Simulation summary

1. CaLa5Al2 (Amm2): DFT-r2SCAN mean atomic volume 31.1 Å³/atom
2. CuTl2 (I4/mcm): DFT-r2SCAN mean atomic volume 22.1 Å³/atom